DFT results

compound, symmetry, case, functional, remark, result
tetragonal Ta2Te, P4/nmm, -, r²SCAN+rVV10, -, rms atomic displacement of tantalum per Cartesian direction at 298 K 0.076 Å; rms atomic displacement of tellurium per Cartesian direction at 298 K 0.088 Å
tetragonal KLiTe, P4/nmm, -, r²SCAN+rVV10, -, rms atomic displacement of potassium per Cartesian direction at 0 K 0.066 Å; rms atomic displacement of lithium per Cartesian direction at 0 K 0.096 Å; rms atomic displacement of tellurium per Cartesian direction at 0 K 0.044 Å
α-Na3PS4, -, conduction electrons, r²SCAN with spin–orbit coupling, -, peak thermoelectric power factor per relaxation time at 300 K 3.2 ×10¹⁰ W/(m K² s); peak thermoelectric power factor per relaxation time at 600 K 8.7 ×10¹⁰ W/(m K² s); peak thermoelectric power factor per relaxation time at 900 K 16 ×10¹⁰ W/(m K² s)
BeZnSi2P4, I-4, -, r2SCAN, -, maximum phonon frequency 575 1/cm; frequency of the highest longitudinal optical (LO) mode at the Γ point 575 1/cm; mean vibrational frequency 332 1/cm; ΘD from the first moment of the phonon DOS 637 K; largest phonon band gap 49 1/cm; ZPVE 61.8 meV per atom
Sb2Te3, C2/m, electrons, HSE06 with spin–orbit coupling, -, S at carrier concentration 1e+18 cm⁻³ and T = 600 K -307 uV/K; S at carrier concentration 1e+19 cm⁻³ and T = 600 K -296 uV/K; S at carrier concentration 1e+20 cm⁻³ and T = 600 K -129 uV/K; S at carrier concentration 1e+21 cm⁻³ and T = 600 K -41 uV/K
ScCoB4, Pbam, -, PBEsol, -, "a-axis plasma energy 3.1 eV; ħω_p,b 2.9 eV; c-axis plasma frequency 2.8 eV"
Li8SiO6, P63cm, at 600 K, r2SCAN, -, lattice thermal conductivity 4.4 W/(m K); lattice contribution to thermal conductivity in the isotopically pure limit 4.4 W/(m K); phonon thermal conductivity for a grain size of 100 nm 3.8 W/(m K); phonon thermal diffusivity 1.1 mm²/s; constant-volume volumetric heat capacity ρc_v 4.17 MJ/(m³ K); heat-capacity-weighted anharmonic linewidth (% of frequency) 5.2
stannite CuZn2GaSe4, -, hole carriers, r²SCAN with spin–orbit coupling, "The undoped crystal's own electrons and holes change the coefficient by 10 μV/K or more up to 10¹⁸ per cm³ at 900 K, and the second set's often at heavier doping and lower temperature too. Those values hang on the gap, and on giving electrons and holes the same relaxation time. r2SCAN usually makes a gap too narrow. HSE06 gives these bands a gap of 1.73 eV", peak thermoelectric power factor per relaxation time at 300 K 14 ×10¹⁰ W/(m K² s); peak thermoelectric power factor per relaxation time at 600 K 40 ×10¹⁰ W/(m K² s); peak thermoelectric power factor per relaxation time at 900 K 59 ×10¹⁰ W/(m K² s)